Calculated properties

With DFT-PBEsol, we obtain for a (001)-oriented surface of PaCl4 (I4_1/amd, tetragonal) (13.1 Å thick film) a γ_surf of 0.14 J/m2. With DFT-HSE06, we obtain for a (10-11)-oriented surface of PtAg (R-3m, rhombohedral) (9.6 Å thick film) a density of electronic states g(E) within roughly 0.2 eV on either side of the Fermi level of 0.507 states/eV per atom. Calculations on magnesium substituting for indium (Mg_In) (site 4 of 4) in In2SiO5 (P-1, triclinic) (1 out of 8) with DFT-PBEsol yield an energy of substitution of -0.35 eV. With rVV10, we obtain for P substituting for Se (site 1 of 3) in Nb2W2S5Se3 (Pm) (1 in 6) a density of electronic states g(E) within roughly 0.4 eV on either side of the Fermi level of 0.576 states/eV per atom. Calculations on tin substituting for indium (Sn_In) (next to 4 In, 4 Mg and 4 Y) in Mg2YIn3 (C2/m, monoclinic) (1 out of 18) with DFT-r2SCAN yield a lattice parameter a of 4.548 Å, a unit cell dimension b of 13.92 Å, a cell length c of 4.464 Å, an avg. dopant–NN distance (12 neighbors) of 3.252 Å and a ΔV/V (per-atom volumes) of -0.048 %. Calculations on KRbSn2SO2 (C2/m, monoclinic) with MACE-MPA-0 (machine-learned potential) yield an incompressibility of 21 GPa. With DFT-PBEsol, we obtain for antimony substituting for bismuth (Sb_Bi) in rhombohedral perovskite BiAlO3 (x_Sb = 25%) a theoretical max. energy gap near EF of 2.674 eV and a theoretical E_LUMO − E_HOMO of 2.674 eV. Calculations on double perovskite MgNd2TiO6 with DFT-r2SCAN yield a magnetization M of 0.60 μ_B/atom. Calculations on AgCu2GaS4 (Fmm2, orthorhombic) with DFT-PBEsol yield a lattice parameter a of 7.607 Å, a unit cell dimension b of 7.608 Å, a cell length c of 10.38 Å, a calculated density of 4.787 g/cm^3, a mean nearest-neighbour (NN) spacing of 2.277 Å and an average bond length from Ag to its 4 closest atoms of 2.438 Å. Calculations on a (010)-oriented surface of ZrMoGe (Pnma, orthorhombic) (5.3 Å thick film) with DFT-HSE06 yield a theoretical electronic band gap of 0.00 eV. With DFT-PBEsol, we obtain for a (111)-oriented surface of L12 MnPd3 (Pm-3m, cubic) (4.4 Å thick film) a mean nearest-neighbour (NN) spacing of 2.636 Å, a vertical distance between the film's topmost and bottommost nuclei of 2.233 Å and a minimum atomic pair distance r_min of 2.636 Å. With PET-OMAD-S (machine-learned potential), we obtain for La4RuCu3 (Pmm2, orthorhombic) (remark: doubtful: it relaxed to a cell whose proportions differ from the given one's by over 8%) an E_form of -0.24 eV per atom. Calculations on antimony substituting for gallium (Sb_Ga) (site 1 of 2) in InGaAlP3 (Pm, monoclinic) (1 out of 4) with LAK yield a theoretical max. energy gap near EF of 0.469 eV and a theoretical E_LUMO − E_HOMO of 0.000 eV. With DFT-PBEsol, we obtain for a (001)-oriented surface of Ca8PN4 (F-43m, cubic) (10.5 Å thick film) a theoretical electronic band gap of 0.00 eV. With DFT (LDA), we obtain for the (100) surface of Hf2WGa2 (P4/mbm) (3.4 Å film) (remark: doubtful: it includes the strain energy of another functional's geometry) a γ_surf of 2.65 J/m2. With DFT-PBEsol, we obtain for a (010)-oriented surface of double perovskite Sr2LuBiO6 (8.9 Å thick film) a γ_surf of 1.20 J/m2. With DFT-PBEsol, we obtain for a (001)-oriented surface of RbNaCdO2 (C2/c, monoclinic) (7.2 Å thick film) a γ_surf of 0.48 J/m2. Calculations on Hf3Ta3W2C8 (P2/m, monoclinic) with DFT-PBEsol yield an average volume per atom of 11.1 Å³/atom. With DFT-r2SCAN, we obtain for the (10-10) surface of FeNi2 (P-62m) (11.7 Å film) a magnetization M of 1.40 μ_B/atom. Calculations on Hf substituting for Nb in KNaLaNbO5 (P4/nmm) (1 in 4) with HSE12s yield a theoretical max. energy gap near EF of 4.787 eV, a theoretical E_LUMO − E_HOMO of 0.000 eV, a net spin magnetic moment per cell of 1 μ_B and a max. atomic spin moment ms of 0.131 μ_B. Calculations on NiIn3 (P4_2/mnm, tetragonal) with DFT-r2SCAN yield a theoretical electronic band gap of 0.00 eV. With DFT-r2SCAN, we obtain for P substituting for Se (next to 1 Rh and 2 Sb) in a sheet of RhSbSe4 (1 in 24) an energy of substitution of 1.50 eV. With DFT-PBEsol, we obtain for a neutral Zr vacancy (14-fold site) in Zr5Al2Sn (Fmmm) (32-atom cell) a density of electronic states g(E) within roughly 0.4 eV on either side of the Fermi level of 1.080 states/eV per atom. With optPBE-vdW, we obtain for a (110)-oriented surface of LaYGa2 (P4/mmm, tetragonal) (10.2 Å thick film) a WF of 3.30 eV.